First-principles data

Crystal & Space group & System & Functional & Remark & Result \\
\hline
cassiterite (tin dioxide) & - & Nb_Sn, charge +1, no free-carrier scattering, 1e20 defects/cm³ & PBEsol (partly with r2SCAN force constants) + T-matrix and Boltzmann transport & the same calculation in r2SCAN missed its lab check on dopants that give free carriers; the defect's scattering is probably a little low; the change in the bonds probably reaches beyond the atoms calculated & phonon thermal conductivity normal to the c-axis at room temperature 29.0 W/mK; lattice thermal conductivity along the c axis at room temperature 41.8 W/mK \\
β-Si3N4 & P63/m & Zr on Si's site, neutral, 1e20 defects/cm³ & r2SCAN + T-matrix and Boltzmann transport & this method missed its lab check; may not be converged in the phonon mesh; this method makes the pure crystal's conductivity far too high & phonon thermal conductivity normal to the c-axis at room temperature 53.4 W/mK; lattice thermal conductivity along the c axis at room temperature 96.9 W/mK \\
β-gallium oxide & #12 & H_O, threefold (two tetrahedral Ga neighbors) O site, charge +1, no free-carrier scattering, 1e20 defects/cm³, averaged over directions & HSE06 (partly with r2SCAN force constants) + T-matrix and Boltzmann transport & the same calculation in r2SCAN missed its lab check on dopants that give free carriers & phonon thermal conductivity at room temperature with the defect's mass mismatch but unchanged force constants 16.1 W/mK \\
wurtzite ZnO & P63mc & Sc on Zn's site, charge +1, no free-carrier scattering, 1e20 defects/cm³, averaged over directions & r2SCAN + T-matrix and Boltzmann transport & this method missed its lab check on dopants that give free carriers; the defect's scattering is probably a little low & phonon thermal conductivity at room temperature with mean free paths limited to 20 nm by boundary scattering 10.2 W/mK; phonon thermal conductivity at room temperature with mean free paths limited to 100 nm by boundary scattering 19.6 W/mK; phonon thermal conductivity at room temperature with mean free paths limited to 1000 nm by boundary scattering 31.1 W/mK \\
zinc-blende silicon carbide & - & Al_C, charge +3, 2 unpaired electrons, Al relaxed off the site, like an interstitial beside a vacancy, no free-carrier scattering, 1e20 defects/cm³ & r2SCAN + T-matrix and Boltzmann transport & this method missed its lab check on dopants that give free carriers; leaves out scattering by the defect's spin or reorientation; may not be converged in the phonon mesh & phonon thermal conductivity at room temperature with the defect's mass mismatch but unchanged force constants 431 W/mK \\
MgO & Fm-3m & Ce on Mg's site, charge +2, no free-carrier scattering & PBEsol (partly with r2SCAN force constants) + T-matrix and Boltzmann transport & the same calculation in r2SCAN missed its lab check on dopants that give free carriers; the defect's scattering is probably a little low & lattice thermal conductivity at room temperature for a defect concentration of 1 × 10¹⁷ cm⁻³ 54.2 W/mK; lattice thermal conductivity at room temperature for a defect concentration of 1 × 10¹⁸ cm⁻³ 53.7 W/mK; phonon thermal conductivity at room temperature and a defect density of 1 × 10¹⁹ cm⁻³ 50.2 W/mK; k_ph (300 K, defect conc. 1e20 cm⁻³) 34.6 W/mK; lattice thermal conductivity κ_L (300 K, 1e21 defects/cm³) 13.3 W/mK \\
corundum (alumina) & - & Be_Al, charge +3, Be relaxed off the site, no free-carrier scattering, averaged over directions & HSE06 (partly with r2SCAN force constants) + T-matrix and Boltzmann transport & the same calculation in r2SCAN missed its lab check on dopants that give free carriers; the defect's scattering is probably a little low & lattice thermal conductivity at room temperature for a defect concentration of 1 × 10¹⁷ cm⁻³ 37.3 W/mK; lattice thermal conductivity at room temperature for a defect concentration of 1 × 10¹⁸ cm⁻³ 37.2 W/mK; phonon thermal conductivity at room temperature and a defect density of 1 × 10¹⁹ cm⁻³ 35.9 W/mK; k_ph (300 K, defect conc. 1e20 cm⁻³) 27.8 W/mK; lattice thermal conductivity κ_L (300 K, 1e21 defects/cm³) 13.6 W/mK \\
zinc-blende indium phosphide & - & O_P, charge +1, no free-carrier scattering & r2SCAN + T-matrix and Boltzmann transport & this method missed its lab check on dopants that give free carriers; the defect's scattering is probably a little low; the change in the bonds probably reaches beyond the atoms calculated & lattice thermal conductivity at room temperature for a defect concentration of 1 × 10¹⁷ cm⁻³ 64.2 W/mK; lattice thermal conductivity at room temperature for a defect concentration of 1 × 10¹⁸ cm⁻³ 63.7 W/mK; phonon thermal conductivity at room temperature and a defect density of 1 × 10¹⁹ cm⁻³ 59.7 W/mK; k_ph (300 K, defect conc. 1e20 cm⁻³) 41.4 W/mK; lattice thermal conductivity κ_L (300 K, 1e21 defects/cm³) 19.5 W/mK \\
wurtzite gallium nitride & #186 & H_i, charge +1, no free-carrier scattering, 1e20 defects/cm³, averaged over directions & PBEsol (partly with r2SCAN force constants) + T-matrix and Boltzmann transport & the same calculation in r2SCAN missed its lab check on dopants that give free carriers; the defect's scattering is probably a little low; rough, as an atom is too loosely held to be harmonic & lattice thermal conductivity at room temperature with defect scattering from force-constant changes only (defect mass neglected) 90.7 W/mK \\
BN & F-43m & W on B's site, neutral, 1 unpaired electron, 1e20 defects/cm³ & PBEsol (partly with r2SCAN force constants) + T-matrix and Boltzmann transport & the same calculation in r2SCAN missed its lab check; leaves out scattering by the defect's spin or reorientation; from a small supercell, whose images affect the defect strongly; the force constants are rough; sensitive to a small gap between the defect's levels & phonon thermal conductivity at room temperature with mean free paths limited to 20 nm by boundary scattering 54.9 W/mK; phonon thermal conductivity at room temperature with mean free paths limited to 100 nm by boundary scattering 128 W/mK; phonon thermal conductivity at room temperature with mean free paths limited to 1000 nm by boundary scattering 208 W/mK \\
silicon-I & - & Nb_Si, charge +1, Nb relaxed off the site, no free-carrier scattering, 1e20 defects/cm³ & HSE06 (partly with r2SCAN force constants) + T-matrix and Boltzmann transport & the same calculation in r2SCAN missed its lab check on dopants that give free carriers; from a small supercell, whose images affect the defect strongly & phonon thermal conductivity at room temperature with the defect's mass mismatch but unchanged force constants 93.4 W/mK; lattice thermal conductivity κ_L at room temperature including only the force-constant perturbation of the defect 87.4 W/mK \\
cubic BAs & F-43m & Si on As's site, charge -1, no free-carrier scattering, 1e20 defects/cm³ & HSE06 (partly with r2SCAN force constants) + T-matrix and Boltzmann transport & the same calculation in r2SCAN missed its lab check on dopants that give free carriers & phonon thermal conductivity at room temperature with mean free paths limited to 20 nm by boundary scattering 20.9 W/mK; phonon thermal conductivity at room temperature with mean free paths limited to 100 nm by boundary scattering 64.9 W/mK; phonon thermal conductivity at room temperature with mean free paths limited to 1000 nm by boundary scattering 165 W/mK \\
zinc-blende aluminum phosphide & - & Sb_Al, charge +2, no free-carrier scattering & r2SCAN + T-matrix and Boltzmann transport & this method missed its lab check on dopants that give free carriers; the defect's scattering is probably a little low & lattice thermal conductivity at room temperature for a defect concentration of 1 × 10¹⁷ cm⁻³ 105 W/mK; lattice thermal conductivity at room temperature for a defect concentration of 1 × 10¹⁸ cm⁻³ 102 W/mK; phonon thermal conductivity at room temperature and a defect density of 1 × 10¹⁹ cm⁻³ 83.4 W/mK; k_ph (300 K, defect conc. 1e20 cm⁻³) 42.6 W/mK; lattice thermal conductivity κ_L (300 K, 1e21 defects/cm³) 13.8 W/mK \\
wurtzite aluminum nitride & - & W_Al, charge +3, no free-carrier scattering, 1e20 defects/cm³, averaged over directions & r2SCAN + T-matrix and Boltzmann transport & this method missed its lab check on dopants that give free carriers; the defect's scattering is probably a little low & phonon thermal conductivity at room temperature with mean free paths limited to 20 nm by boundary scattering 24.1 W/mK; phonon thermal conductivity at room temperature with mean free paths limited to 100 nm by boundary scattering 42.2 W/mK; phonon thermal conductivity at room temperature with mean free paths limited to 1000 nm by boundary scattering 58.0 W/mK \\
indium gallium zinc oxide & #160 & Cr_In, ordered model, neutral, 3 unpaired electrons, 1e20 defects/cm³, averaged over directions & HSE06 (partly with r2SCAN force constants) + T-matrix and Boltzmann transport & the same calculation in r2SCAN missed its lab check; leaves out scattering by the defect's spin or reorientation; the real, disordered material conducts heat much less well & phonon thermal conductivity at room temperature with the defect's mass mismatch but unchanged force constants 24.3 W/mK; lattice thermal conductivity κ_L at room temperature including only the force-constant perturbation of the defect 24.7 W/mK \\
zinc-blende boron phosphide & #216 & Ni_i, neutral, 1e20 defects/cm³ & HSE06 (partly with r2SCAN force constants) + T-matrix and Boltzmann transport & the same calculation in r2SCAN missed its lab check & lattice thermal conductivity at room temperature with defect scattering from force-constant changes only (defect mass neglected) 266 W/mK \\